Computed values

compound & space group & method & theoretical electronic band gap [eV] \\
\hline
Nb$_{3}$NaK$_{2}$Se$_{9}$ & P3m1, no. 156 & RPBE & 0.19 \\